With r2SCAN+rVV10, we obtain for the (111) surface of Ga2S5 [C2/m] (remark: perhaps lowered by a distortion) a surface energy σ of 0.2 J m⁻².
Calculations on a Pt₃Sc₂Si₅(101) slab [Ibam, No. 72] with r2SCAN yield a surface energy σ of 1.1 J m⁻².